Within r²SCAN, tetragonal VTiO4 [I-4m2] (initially I-4m2) is found to have an average DOS within approximately ±0.2 eV of the Fermi level of 0.546 states/eV per atom, a spin polarisation in the vicinity of the Fermi level of 99.99 % and a largest local magnetic moment (spin contribution) of 0.857 Bohr magnetons.

A sheet of TaSSe was studied in GGA-PBEsol, where its average DOS within approximately ±0.2 eV of the Fermi level equals 0.789 states/eV per atom.

Within rev-vdW-DF2, tetragonal MoAs2 [I4/mmm] is found to have an average DOS within approximately ±0.2 eV of the Fermi level of 0.700 states/eV per atom and a mean magnitude of the group velocity on the Fermi surface of 5.315 10⁵ m/s.

LaInGa [P-6m2] was studied in GGA-PBEsol, where its average DOS within approximately ±0.2 eV of the Fermi level equals 0.553 states/eV per atom and its mean magnitude of the group velocity on the Fermi surface equals 4.969 10⁵ m/s.

Within r2SCAN+rVV10, hexagonal HfGaAs2F [P-6m2] is found to have an average DOS within approximately ±0.2 eV of the Fermi level of 0.073 states/eV per atom.

Within GGA-PBE, RuB4 [Pnnm] (at 6 GPa) is found to have an average DOS within approximately ±0.2 eV of the Fermi level of 0.246 states/eV per atom.

MnCoPdNi [Pmm2] was studied in r²SCAN, where its average DOS within approximately ±0.2 eV of the Fermi level equals 0.496 states/eV per atom, its mean magnitude of the group velocity on the Fermi surface equals 4.533 10⁵ m/s, its spin polarisation in the vicinity of the Fermi level equals -45.03 % and its largest local magnetic moment (spin contribution) equals 3.730 Bohr magnetons.

orthorhombic Mo4W3 [Fmmm] ((001) in-plane biaxial strain of -1.6%) was studied in GGA-PBE, where its average DOS within approximately ±0.2 eV of the Fermi level equals 0.570 states/eV per atom, its energy relative to the unstrained structure equals 12.95 meV per atom and its average of the two in-plane principal stresses (tension taken as positive) equals -8.204 GPa.

bcc Cr was studied in r²SCAN (remark: doubtful), where its average DOS within approximately ±0.2 eV of the Fermi level equals 0.628 states/eV per atom and its mean magnitude of the group velocity on the Fermi surface equals 5.512 10⁵ m/s.

Within DFT-LDA, cubic BiI [F-43m] is found to have an average DOS within approximately ±0.2 eV of the Fermi level of 1.188 states/eV per atom, a mean magnitude of the group velocity on the Fermi surface of 3.741 10⁵ m/s and a total energy with respect to the C2/m structure of 907.2 meV per atom.

Within r²SCAN, C15 CaNi2 [Fd-3m] is found to have an average DOS within approximately ±0.2 eV of the Fermi level of 0.880 states/eV per atom.

Within r2SCAN+rVV10, trigonal Ge2Au2Te5 [P-3m1] is found to have an average DOS within approximately ±0.2 eV of the Fermi level of 0.385 states/eV per atom.